DFT results

When an interstitial palladium atom (Pd_i) in germanium (Ge) (in the growth that favours it most, with chemical potentials relative to the elements of -0.84 eV for Pd) is calculated with r²SCAN with HSE06 band edges (remark: an unsure finite-size correction; a lower state may be missing; not checked against measurements), the formation energy with Fermi level at valence band top (charge 0) is 2.02 eV and the formation energy with Fermi level in mid gap is 2.02 eV. We ran r²SCAN+rVV10 on a free-standing (112) film of 8 cation layers cut from tetragonal (P42/nmc) HfO2 (indexed on a 3.6 × 3.6 × 5.2 Å cell, at +3% biaxial strain, bare) (remark: not checked against measurements) and found that its in-plane stress along the cell's 5.19 Å edge (of the equally strained bulk crystal, positive if tensile) is 12.35 GPa, its in-plane stress perpendicular to the cell's 5.19 Å edge (of the equally strained bulk crystal, positive if tensile) is 1.00 GPa and its in-plane shear stress magnitude along the cell's 5.19 Å edge (of the equally strained bulk crystal) is 0.05 GPa.